Calculated properties

Crystal  System  Theory  Remark  Anharmonic wavenumber (Morse estimate) [cm-1]
(0001) surface of β-Si3N4 bearing 6.0 NH2 and 6.0 NH per square nanometer  band of the N-H stretch of weakly hydrogen-bonded NH bonded to two Si (one mode per cell) at the reacting site after the step N-H* + SiH2I2 → N-SiH2I* + HI, cell area 1.5 nm²  r2SCAN+rVV10  such values missed their lab check in r2SCAN+rVV10; the product may have lower forms; rough for a hydrogen-bonded group  3309
SiO2 (amorphous, surface OH: 4.1 nm⁻²)  band of the O-H stretch of hydrogen-bonded OH bonded to Si (the highest in wavenumber of 3 such; one mode per cell) at the reacting site after the step O-H* + Hf(NEtMe)4 → O-Hf(NEtMe)3* + HNEtMe, cell area 1.5 nm²  r2SCAN+rVV10  such values missed their lab check in r2SCAN+rVV10; one small patch, and a learned potential made the glass; the product may have lower forms; rough for a hydrogen-bonded group  3196